ordered Sr0.5Ca0.5F2 (space group P4/mmm) (under biaxial strain of -1% in the (001) plane) was studied in HSE06 (remark: doubtful), where its harmonic average of the effective mass of holes over crystal directions equals 2.110 m_e.
Within GAM, ScCuHf2N4 (space group Cmcm) is found to have a harmonic average of the effective mass of holes over crystal directions of 0.953 m_e.
Within AK13, Zr2SnS6 (space group P-3m1) (under biaxial strain of -3.6% in the (0001) plane) is found to have a harmonic average of the effective mass of holes over crystal directions of 0.506 m_e.
C2Cl4N3P (space group Cmcm) ([001] axis strained uniaxially by -3%) was studied in r2SCAN+rVV10, where its harmonic average of the effective mass of holes over crystal directions equals 1.817 m_e, its E(ε) − E(0) equals 2.338 meV/atom and its uniaxial normal stress (compression negative) equals -1.480 GPa.